First-principles data

Crystal, Space group, Case, Functional, Remark, Result, measured
tetragonal HfSi4C5, "I-4m2, tetragonal", -, DFT (PBE), -, wavenumber of the lowest-lying optical phonon at the Brillouin zone centre (negative if imaginary) 102.8 cm⁻¹, -
cubic Co20V3B6, "Fm-3m, cubic", -, DFT (PBE), -, maximum atom-resolved spin moment 0.980 μB, -
rhombohedral bismuth telluride, "R-3m, rhombohedral", -0.75% biaxial strain in the (0001) plane, PBE+D3(BJ), doubtful: the gap is so narrow that the bands may be inverted, hole effective mass (harmonic mean over directions) 0.056 m_e, unstrained Bi2Te3 (R-3m): hole mass = 0.2 m_e (300 K)
rhombohedral Cu3Ni3Ge2, "R3m, rhombohedral", at 3 GPa, r2SCAN+rVV10, -, DOS near EF (about ±0.2 eV) 0.443 states/eV per atom, -
trigonal BAl5N5P, "P3m1, trigonal", -, DFT-LDA, doubtful, conduction-band effective mass 0.65 m_e, -
rhombohedral Pd3CoSi8, "R-3m, rhombohedral", -, DFT (PBE), -, volume 15.3 Å3/atom, -
trigonal NbSeTe, "P3m1, trigonal", -, PBE+D3(BJ), -, formation enthalpy -0.64 eV per atom, -
rhombohedral NbLiS3, "R3c, rhombohedral", -, r2SCAN meta-GGA, -, formation enthalpy -1.12 eV per atom, -